formula; space group; method; remark; highest phonon wavenumber at q = 0 (without LO–TO splitting) [cm⁻¹]
Co2AgCu; R3m; DFT (PBEsol); without LO-TO splitting; 305